Computed values

Compound & Symmetry & Theory & Bulk modulus [GPa] \\
\hline
Sc$_2$Os$_5$B$_4$ & Pbam & r2SCAN & 295 \\
ScInSn & Cmcm & r2SCAN & 68 \\